formula & case & method & remark & out-of-plane zero-field polarization of the structure in the film's middle (counted from cubic fluorite) [μC/cm²] & electric displacement field in the film's middle [μC/cm²] & out-of-plane strain in the film's middle (relative to the bulk at the same in-plane lattice) [%] & mean out-of-plane polar cation-anion offset in the bulk [Å] \\
\hline
short-circuited TiN(111)/HfO2(001)/TiN(111) capacitor with a polar Pca2_1 film and Ti-terminated electrodes & 8 cation planes thick, rock-salt TiN strained to fit the film, abrupt single-domain model, polarization counted from cubic fluorite, with 1 O added for each outermost cation at its top interface, polarized toward the top interface & r2SCAN+rVV10 & not checked against measurements & 52.3 & 51.6 & -0.1 & 0.29 \\
zero-bias MIM junction of FE HfO2(001) (Pca2_1) with W(110) on both sides & 8 cation planes thick, bcc W strained to fit the film, abrupt single-domain model, polarization counted from cubic fluorite, with 1 O removed for each outermost cation at its top interface, polarized away from the top interface & r2SCAN+rVV10 & not checked against measurements & 59.9 & 61.6 & -0.3 & 0.29 \\